DFT results

Crystal, System, Functional, Remark, Outward kinetic energy left to the GeH once it has escaped (estimated after a recoil of 9.53 eV) [eV]
"Si0.5Ge0.5(100)-(2×1), with one H on each dimer atom", "recoil ejection of GeH from the surface, kick along the outward normal to the group GeH as a whole, which has 1 Ge-Ge and 2 Ge-Si bonds to the surface and whose Ge lies 1.46 Å below the highest atom, 1.22 nm² cell at 0 K", r²SCAN molecular dynamics, not checked against measurements, 0.51